DFT results

We ran GGA-PBEsol on LiYS2 in P-3m1 and found that its harmonic mean of the directional hole effective masses is 0.532 mₑ, its Voigt–Reuss–Hill shear modulus is 28.12 GPa, its E_Hill is 70.51 GPa, its elastic modulus C11 is 119.1 GPa and its elastic modulus C12 is 34.66 GPa.

When CuAgK2Te2 in P-6m2, no. 187 is calculated with GGA-PBEsol, the harmonic mean of the directional hole effective masses is 0.131 mₑ, the Voigt–Reuss–Hill shear modulus is 17.47 GPa, the E_Hill is 43.85 GPa, the elastic modulus C11 is 84.64 GPa and the elastic modulus C12 is 37.98 GPa.

When InKCs2Br4 in P2/m, no. 10 is calculated with TASK (remark: doubtful), the harmonic mean of the directional hole effective masses is 1.618 mₑ.

When InCuSiSe4 in I-4, no. 82 is calculated with OFR2, the harmonic mean of the directional hole effective masses is 0.386 mₑ.

We ran GGA-PBEsol on Y3CuO6 in P-1 (remark: doubtful) and found that its harmonic mean of the directional hole effective masses is 1.351 mₑ.

We ran revTPSS on W2Mo2Se5Te3 in P3m1 and found that its harmonic mean of the directional hole effective masses is 1.183 mₑ.

When CsZnP in P-6m2 is calculated with GGA-PBEsol, the harmonic mean of the directional hole effective masses is 0.241 mₑ, the Voigt–Reuss–Hill shear modulus is 25.14 GPa, the E_Hill is 61.95 GPa, the elastic modulus C11 is 99.62 GPa and the elastic modulus C12 is 30.37 GPa.

We ran r²SCAN+D3(BJ)-ATM on InCdRbBr6 in P312, no. 149 (remark: doubtful) and found that its harmonic mean of the directional hole effective masses is 2.389 mₑ.

When Pb3Mg2BaS6 in C2/m, no. 12 is calculated with r2SCAN meta-GGA, the harmonic mean of the directional hole effective masses is 0.410 mₑ.

We ran GGA-PBEsol on Ag2CaSiSSe3 in Cm and found that its harmonic mean of the directional hole effective masses is 0.570 mₑ.

We ran optB86b-vdW on Mg2SbAs3 in C2, no. 5 and found that its harmonic mean of the directional hole effective masses is 0.324 mₑ and its energy relative to the composition-weighted average of MgAs2 and MgSb2 in their I4122 forms is 2.736 meV/atom.

When Co4NbTa3Si4 in P-43m, no. 215 is calculated with GGA-PBEsol, the harmonic mean of the directional hole effective masses is 0.633 mₑ, the Voigt–Reuss–Hill shear modulus is 118.9 GPa, the E_Hill is 301.6 GPa, the frequency of the highest optical mode at Γ in the computed cell is 376.4 cm^-1, the energy relative to the composition-weighted average of NbCoSi and TaCoSi in their F-43m forms is -0.234 meV/atom and the Poisson's ratio (Hill) is 0.268.

We ran r²SCAN+D3(BJ) on AuAsCO in P21/m, no. 11 and found that its harmonic mean of the directional hole effective masses is 0.386 mₑ, its Voigt–Reuss–Hill shear modulus is 6.16 GPa, its E_Hill is 16.02 GPa and its Poisson's ratio (Hill) is 0.300.

We ran vdW-DF2 on rock-salt CsF in Fm-3m, no. 225 (+1.5% biaxial strain in the (001) plane) and found that its harmonic mean of the directional hole effective masses is 2.056 mₑ, its energy relative to the unstrained structure is 2.679 meV/atom and its mean in-plane normal stress in the tension-positive convention is 0.893 GPa.

We ran GGA-PBEsol on AlGa4Sb2As3 in Cm (remark: doubtful: the gap is so narrow that the bands may be inverted) and found that its harmonic mean of the directional hole effective masses is 0.060 mₑ.

We ran DFT-LDA on ZnAsP in I212121, no. 24 and found that its harmonic mean of the directional hole effective masses is 0.211 mₑ.

We ran r²SCAN+D3(BJ) on Cs2SbO3F in I4mm and found that its harmonic mean of the directional hole effective masses is 1.472 mₑ.

When BaSrSn2N4 in I-4 is calculated with rSCAN, the harmonic mean of the directional hole effective masses is 1.120 mₑ.

We ran LAK on Sn4SrSe5 in Immm, no. 71 and found that its harmonic mean of the directional hole effective masses is 0.107 mₑ.

When AlIn3P2Sb2 in Pmm2, no. 25 is calculated with r²SCAN+SOC, the harmonic mean of the directional hole effective masses is 0.093 mₑ.

We ran GGA-PBEsol on GeSi4C4Sn in I-4, no. 82 (remark: doubtful) and found that its harmonic mean of the directional hole effective masses is 0.678 mₑ.

When Li2TlI3 in P-4m2 is calculated with r2SCAN meta-GGA (remark: doubtful), the harmonic mean of the directional hole effective masses is 1.173 mₑ.

We ran AM05 on In2SiGeO7 in P21, no. 4 (remark: doubtful) and found that its harmonic mean of the directional hole effective masses is 2.033 mₑ.

We ran TASK on Cd2Zn2S3Se in Pmm2 and found that its harmonic mean of the directional hole effective masses is 0.473 mₑ.